ordered Hf0.25Ti0.75N (I4/mmm), neutral N vacancy defect (next to 2 Hf and 4 Ti), supercell size: 32 atoms, reference: pure elements; DFT-PBEsol; formation energy: 3.23 eV
Pd3Te10Zr2 (P-1), neutral Zr vacancy defect, supercell size: 30 atoms, reference: pure elements; rVV10; formation energy: 3.20 eV
Ge2LaMnRh (I-4m2), neutral Mn-on-Rh antisite, supercell size: 30 atoms, reference: pure elements; DFT-PBEsol; formation energy: 1.18 eV
ordered Mg0.5Cd0.5S (P3m1), neutral Mg-on-Cd antisite (site 1 of 2), supercell size: 32 atoms, reference: pure elements; mBEEF; formation energy: -1.80 eV